DFT results

MgHgZn2S4 in P3m1, Cl substituting for S (next to 3 Hg and 1 Zn), 1 in 16; PBE; substitution energy E$_{sub}$: 0.26 eV
IrPt in No. 12, (1 0 0) face, film 18.0 angstroms in thickness; PBE; average nearest-neighbor distance: 2.696 Å; z$_{max}$ − z$_{min}$ of the slab's atomic positions: 15.93 Å; smallest interatomic separation: 2.648 Å
HfZrS$_4$ in No. 11, (0 1 0) face, film 7.5 angstroms in thickness; HSE06; conduction band minimum below the vacuum level: 4.06 eV
Sn2Ge7Si7 in C2, neutral Sn-on-Si antisite (next to 1 Ge and 3 Si), 32-atom cell; PBE; calculated largest energy gap near the Fermi level: 0.348 eV; calculated occupied-unoccupied gap: 0.348 eV